Computed values

compound & symmetry & functional & energy relative to the composition-weighted average of Li3Sb and Li3Bi in their Fm-3m forms [meV/atom] \\
\hline
BiLi6Sb & P4/mmm, #123 & DFT (r2SCAN) & 0.981 \\